First-principles data

Task: estimate the G0W0@ωB97X-D3(BJ)//ωB97X-D3(BJ) result for gaseous CoCp(chd) (name: (1,3-cyclohexadiene)(cyclopentadienyl)cobalt) (remark: not checked against measurements).
Answer: negative of the energy of occupied level 1 relative to vacuum, counted from the highest, degenerate levels grouped 7.2 eV, negative of the energy of occupied level 2 relative to vacuum, counted from the highest, degenerate levels grouped 7.3 eV, negative of the energy of occupied level 3 relative to vacuum, counted from the highest, degenerate levels grouped 7.8 eV, negative of the energy of occupied level 4 relative to vacuum, counted from the highest, degenerate levels grouped 8.3 eV, negative of the energy of occupied level 5 relative to vacuum, counted from the highest, degenerate levels grouped 8.3 eV and negative of the energy of occupied level 6 relative to vacuum, counted from the highest, degenerate levels grouped 9.2 eV

Q: What does G0W0@ωB97X-D3(BJ)//ωB97X-D3(BJ) give for gaseous BeO (name: beryllium monoxide)?
A: The negative of the energy of occupied level 1 relative to vacuum, counted from the highest, degenerate levels grouped is 10.1 eV.

Task: estimate the G0W0@ωB97X-D3(BJ)//ωB97X-D3(BJ) result for gaseous Ru(allyl)Cl(CO) (name: (allyl)(carbonyl)chlororuthenium) (remark: not checked against measurements).
Answer: negative of the energy of occupied level 1 relative to vacuum, counted from the highest, degenerate levels grouped 8.6 eV, negative of the energy of occupied level 2 relative to vacuum, counted from the highest, degenerate levels grouped 9.3 eV, negative of the energy of occupied level 3 relative to vacuum, counted from the highest, degenerate levels grouped 9.5 eV, negative of the energy of occupied level 4 relative to vacuum, counted from the highest, degenerate levels grouped 10.3 eV, negative of the energy of occupied level 5 relative to vacuum, counted from the highest, degenerate levels grouped 11.2 eV and negative of the energy of occupied level 6 relative to vacuum, counted from the highest, degenerate levels grouped 11.4 eV

Q: What does G0W0@ωB97X-D3(BJ)//ωB97X-D3(BJ) give for gaseous SnH3(OMe) (name: trihydrido(methoxo)tin)?
A: The negative of the energy of occupied level 1 relative to vacuum, counted from the highest, degenerate levels grouped is 10.2 eV.

Q: What does G0W0@ωB97X-D3(BJ)//ωB97X-D3(BJ) give for gaseous MoCl2(OH) (name: dichloro(hydroxo)molybdenum) (remark: not checked against measurements)?
A: The negative of the energy of occupied level 1 relative to vacuum, counted from the highest, degenerate levels grouped is 9.1 eV, the negative of the energy of occupied level 2 relative to vacuum, counted from the highest, degenerate levels grouped is 9.2 eV, the negative of the energy of occupied level 3 relative to vacuum, counted from the highest, degenerate levels grouped is 9.6 eV, the negative of the energy of occupied level 4 relative to vacuum, counted from the highest, degenerate levels grouped is 11.8 eV, the negative of the energy of occupied level 5 relative to vacuum, counted from the highest, degenerate levels grouped is 12.0 eV and the negative of the energy of occupied level 6 relative to vacuum, counted from the highest, degenerate levels grouped is 12.2 eV.

Q: What does G0W0@ωB97X-D3(BJ)//ωB97X-D3(BJ) give for gaseous ZrH (name: zirconium monohydride) (remark: not checked against measurements; a ground state's spin is unsure)?
A: The negative of the energy of occupied level 1 relative to vacuum, counted from the highest, degenerate levels grouped is 6.6 eV, the negative of the energy of occupied level 2 relative to vacuum, counted from the highest, degenerate levels grouped is 6.7 eV, the negative of the energy of occupied level 3 relative to vacuum, counted from the highest, degenerate levels grouped is 9.4 eV, the negative of the energy of occupied level 4 relative to vacuum, counted from the highest, degenerate levels grouped is 9.7 eV, the negative of the energy of occupied level 5 relative to vacuum, counted from the highest, degenerate levels grouped is 35.1 eV and the negative of the energy of occupied level 6 relative to vacuum, counted from the highest, degenerate levels grouped is 36.6 eV.

Q: What does G0W0@ωB97X-D3(BJ)//ωB97X-D3(BJ) give for gaseous Co(CO)4 (name: tetracarbonylcobalt) (remark: not checked against measurements)?
A: The negative of the energy of occupied level 1 relative to vacuum, counted from the highest, degenerate levels grouped is 7.9 eV, the negative of the energy of occupied level 2 relative to vacuum, counted from the highest, degenerate levels grouped is 8.6 eV, the negative of the energy of occupied level 3 relative to vacuum, counted from the highest, degenerate levels grouped is 8.9 eV, the negative of the energy of occupied level 4 relative to vacuum, counted from the highest, degenerate levels grouped is 9.0 eV, the negative of the energy of occupied level 5 relative to vacuum, counted from the highest, degenerate levels grouped is 9.7 eV and the negative of the energy of occupied level 6 relative to vacuum, counted from the highest, degenerate levels grouped is 14.9 eV.

Task: estimate the G0W0@ωB97X-D3(BJ)//ωB97X-D3(BJ) result for gaseous IrCp(C2Me2) (name: (2-butyne)(cyclopentadienyl)iridium) (remark: not checked against measurements).
Answer: negative of the energy of occupied level 1 relative to vacuum, counted from the highest, degenerate levels grouped 7.9 eV, negative of the energy of occupied level 2 relative to vacuum, counted from the highest, degenerate levels grouped 7.9 eV, negative of the energy of occupied level 3 relative to vacuum, counted from the highest, degenerate levels grouped 8.0 eV, negative of the energy of occupied level 4 relative to vacuum, counted from the highest, degenerate levels grouped 9.0 eV, negative of the energy of occupied level 5 relative to vacuum, counted from the highest, degenerate levels grouped 9.9 eV and negative of the energy of occupied level 6 relative to vacuum, counted from the highest, degenerate levels grouped 10.9 eV

Task: estimate the G0W0@ωB97X-D3(BJ)//ωB97X-D3(BJ) result for gaseous CFBrI2 (name: bromofluorodiiodomethane).
Answer: negative of the energy of occupied level 1 relative to vacuum, counted from the highest, degenerate levels grouped 9.7 eV, negative of the energy of occupied level 2 relative to vacuum, counted from the highest, degenerate levels grouped 10.0 eV, negative of the energy of occupied level 3 relative to vacuum, counted from the highest, degenerate levels grouped 10.3 eV, negative of the energy of occupied level 4 relative to vacuum, counted from the highest, degenerate levels grouped 10.8 eV, negative of the energy of occupied level 5 relative to vacuum, counted from the highest, degenerate levels grouped 11.0 eV and negative of the energy of occupied level 6 relative to vacuum, counted from the highest, degenerate levels grouped 11.7 eV

Q: What does G0W0@ωB97X-D3(BJ)//ωB97X-D3(BJ) give for gaseous Sc(OH) (name: hydroxoscandium) (remark: not checked against measurements; spin-contaminated)?
A: The negative of the energy of occupied level 1 relative to vacuum, counted from the highest, degenerate levels grouped is 6.2 eV, the negative of the energy of occupied level 2 relative to vacuum, counted from the highest, degenerate levels grouped is 11.9 eV, the negative of the energy of occupied level 3 relative to vacuum, counted from the highest, degenerate levels grouped is 16.5 eV, the negative of the energy of occupied level 4 relative to vacuum, counted from the highest, degenerate levels grouped is 29.8 eV and the negative of the energy of occupied level 5 relative to vacuum, counted from the highest, degenerate levels grouped is 39.5 eV.

Task: estimate the G0W0@ωB97X-D3(BJ)//ωB97X-D3(BJ) result for gaseous Fe(OH) (name: hydroxoiron) (remark: not checked against measurements; a ground state's spin is unsure).
Answer: negative of the energy of occupied level 1 relative to vacuum, counted from the highest, degenerate levels grouped 7.6 eV, negative of the energy of occupied level 2 relative to vacuum, counted from the highest, degenerate levels grouped 9.5 eV, negative of the energy of occupied level 3 relative to vacuum, counted from the highest, degenerate levels grouped 10.9 eV, negative of the energy of occupied level 4 relative to vacuum, counted from the highest, degenerate levels grouped 11.1 eV, negative of the energy of occupied level 5 relative to vacuum, counted from the highest, degenerate levels grouped 11.2 eV and negative of the energy of occupied level 6 relative to vacuum, counted from the highest, degenerate levels grouped 11.5 eV

Q: What does G0W0@ωB97X-D3(BJ)//ωB97X-D3(BJ) give for gaseous BMeCl2 (name: dichloro(methyl)borane)?
A: The negative of the energy of occupied level 1 relative to vacuum, counted from the highest, degenerate levels grouped is 11.7 eV, the negative of the energy of occupied level 2 relative to vacuum, counted from the highest, degenerate levels grouped is 11.8 eV, the negative of the energy of occupied level 3 relative to vacuum, counted from the highest, degenerate levels grouped is 12.1 eV, the negative of the energy of occupied level 4 relative to vacuum, counted from the highest, degenerate levels grouped is 13.1 eV, the negative of the energy of occupied level 5 relative to vacuum, counted from the highest, degenerate levels grouped is 13.9 eV and the negative of the energy of occupied level 6 relative to vacuum, counted from the highest, degenerate levels grouped is 14.4 eV.

Q: What does G0W0@ωB97X-D3(BJ)//ωB97X-D3(BJ) give for gaseous TeCl(NEt2) (name: chloro(diethylamido)tellurium)?
A: The negative of the energy of occupied level 1 relative to vacuum, counted from the highest, degenerate levels grouped is 8.1 eV.

Task: estimate the G0W0@ωB97X-D3(BJ)//ωB97X-D3(BJ) result for gaseous W(CO)(N2) (name: carbonyl(dinitrogen)tungsten) (remark: not checked against measurements; a ground state's spin is unsure).
Answer: negative of the energy of occupied level 1 relative to vacuum, counted from the highest, degenerate levels grouped 6.3 eV, negative of the energy of occupied level 2 relative to vacuum, counted from the highest, degenerate levels grouped 7.4 eV, negative of the energy of occupied level 3 relative to vacuum, counted from the highest, degenerate levels grouped 7.4 eV, negative of the energy of occupied level 4 relative to vacuum, counted from the highest, degenerate levels grouped 8.0 eV, negative of the energy of occupied level 5 relative to vacuum, counted from the highest, degenerate levels grouped 8.2 eV and negative of the energy of occupied level 6 relative to vacuum, counted from the highest, degenerate levels grouped 14.2 eV

Q: What does G0W0@ωB97X-D3(BJ)//ωB97X-D3(BJ) give for gaseous TiCl2(NEtMe) (name: dichloro(ethylmethylamido)titanium) (remark: not checked against measurements)?
A: The negative of the energy of occupied level 1 relative to vacuum, counted from the highest, degenerate levels grouped is 8.2 eV, the negative of the energy of occupied level 2 relative to vacuum, counted from the highest, degenerate levels grouped is 9.5 eV, the negative of the energy of occupied level 3 relative to vacuum, counted from the highest, degenerate levels grouped is 11.4 eV, the negative of the energy of occupied level 4 relative to vacuum, counted from the highest, degenerate levels grouped is 11.5 eV, the negative of the energy of occupied level 5 relative to vacuum, counted from the highest, degenerate levels grouped is 11.7 eV and the negative of the energy of occupied level 6 relative to vacuum, counted from the highest, degenerate levels grouped is 12.3 eV.

Task: estimate the G0W0@ωB97X-D3(BJ)//ωB97X-D3(BJ) result for gaseous InBr3 (name: indium tribromide).
Answer: negative of the energy of occupied level 1 relative to vacuum, counted from the highest, degenerate levels grouped 11.1 eV

Q: What does G0W0@ωB97X-D3(BJ)//ωB97X-D3(BJ) give for gaseous SrO (name: strontium monoxide)?
A: The negative of the energy of occupied level 1 relative to vacuum, counted from the highest, degenerate levels grouped is 6.0 eV.

Q: What does G0W0@ωB97X-D3(BJ)//ωB97X-D3(BJ) give for gaseous BMe(NEt2) (name: (diethylamido)(methyl)boron) (remark: not checked against measurements)?
A: The negative of the energy of occupied level 1 relative to vacuum, counted from the highest, degenerate levels grouped is 7.1 eV, the negative of the energy of occupied level 2 relative to vacuum, counted from the highest, degenerate levels grouped is 9.5 eV, the negative of the energy of occupied level 3 relative to vacuum, counted from the highest, degenerate levels grouped is 12.1 eV, the negative of the energy of occupied level 4 relative to vacuum, counted from the highest, degenerate levels grouped is 12.6 eV, the negative of the energy of occupied level 5 relative to vacuum, counted from the highest, degenerate levels grouped is 12.8 eV and the negative of the energy of occupied level 6 relative to vacuum, counted from the highest, degenerate levels grouped is 13.3 eV.

Task: estimate the G0W0@ωB97X-D3(BJ)//ωB97X-D3(BJ) result for gaseous Ta(OH) (name: hydroxotantalum) (remark: not checked against measurements).
Answer: negative of the energy of occupied level 1 relative to vacuum, counted from the highest, degenerate levels grouped 6.6 eV, negative of the energy of occupied level 2 relative to vacuum, counted from the highest, degenerate levels grouped 6.9 eV, negative of the energy of occupied level 3 relative to vacuum, counted from the highest, degenerate levels grouped 7.9 eV, negative of the energy of occupied level 4 relative to vacuum, counted from the highest, degenerate levels grouped 13.4 eV, negative of the energy of occupied level 5 relative to vacuum, counted from the highest, degenerate levels grouped 18.4 eV and negative of the energy of occupied level 6 relative to vacuum, counted from the highest, degenerate levels grouped 31.3 eV

Q: What does G0W0@ωB97X-D3(BJ)//ωB97X-D3(BJ) give for gaseous Ni(PF3)2 (name: bis(trifluorophosphine)nickel) (remark: not checked against measurements)?
A: The negative of the energy of occupied level 1 relative to vacuum, counted from the highest, degenerate levels grouped is 8.1 eV, the negative of the energy of occupied level 2 relative to vacuum, counted from the highest, degenerate levels grouped is 8.2 eV, the negative of the energy of occupied level 3 relative to vacuum, counted from the highest, degenerate levels grouped is 8.3 eV, the negative of the energy of occupied level 4 relative to vacuum, counted from the highest, degenerate levels grouped is 8.6 eV, the negative of the energy of occupied level 5 relative to vacuum, counted from the highest, degenerate levels grouped is 12.7 eV and the negative of the energy of occupied level 6 relative to vacuum, counted from the highest, degenerate levels grouped is 13.9 eV.

Task: estimate the G0W0@ωB97X-D3(BJ)//ωB97X-D3(BJ) result for gaseous SiEt2 (name: diethylsilicon).
Answer: negative of the energy of occupied level 1 relative to vacuum, counted from the highest, degenerate levels grouped 8.2 eV, negative of the energy of occupied level 2 relative to vacuum, counted from the highest, degenerate levels grouped 10.3 eV, negative of the energy of occupied level 3 relative to vacuum, counted from the highest, degenerate levels grouped 12.4 eV, negative of the energy of occupied level 4 relative to vacuum, counted from the highest, degenerate levels grouped 12.8 eV, negative of the energy of occupied level 5 relative to vacuum, counted from the highest, degenerate levels grouped 13.1 eV and negative of the energy of occupied level 6 relative to vacuum, counted from the highest, degenerate levels grouped 13.8 eV

Task: estimate the G0W0@ωB97X-D3(BJ)//ωB97X-D3(BJ) result for gaseous SnClI2 (name: chlorodiiodotin) (remark: not checked against measurements).
Answer: negative of the energy of occupied level 1 relative to vacuum, counted from the highest, degenerate levels grouped 8.9 eV, negative of the energy of occupied level 2 relative to vacuum, counted from the highest, degenerate levels grouped 10.0 eV, negative of the energy of occupied level 3 relative to vacuum, counted from the highest, degenerate levels grouped 10.3 eV, negative of the energy of occupied level 4 relative to vacuum, counted from the highest, degenerate levels grouped 10.5 eV, negative of the energy of occupied level 5 relative to vacuum, counted from the highest, degenerate levels grouped 10.8 eV and negative of the energy of occupied level 6 relative to vacuum, counted from the highest, degenerate levels grouped 11.1 eV

Q: What does G0W0@ωB97X-D3(BJ)//ωB97X-D3(BJ) give for gaseous ZnEt(iPr) (name: ethyl(isopropyl)zinc)?
A: The negative of the energy of occupied level 1 relative to vacuum, counted from the highest, degenerate levels grouped is 8.6 eV.